DFT results

gas-phase reaction WBr4 → WBr3 + Br
functional: RPBE//PBE0-D3(BJ)
remark: not checked against measurements
ΔH_298K of reaction: 293.8 kJ mol⁻¹

gas-phase reaction AlH2(CH3CH(CH3)O) → AlH3 + CH3C(CH3)O
functional: RPBE//PBE0-D3(BJ)
remark: the same calculation in ωB97M-V missed its lab check
ΔH_298K of reaction: 145.8 kJ mol⁻¹

gas-phase reaction IrBr3 + NH3 → IrBr2(NH2) + HBr
functional: PBE0-D3(BJ)
remark: not checked against measurements; a ground state's spin is unsure
ΔH_298K for the reaction: 22.1 kJ mol⁻¹
reaction entropy change at 298 K, 1 bar: -18 J/(mol K)

gas-phase reaction Rh(C2H4)2(acac) → Rh(C2H4)2 + acac, acac: acetylacetonate
functional: RPBE//PBE0-D3(BJ)
remark: not checked against measurements
ΔH_298K of reaction: 291.2 kJ mol⁻¹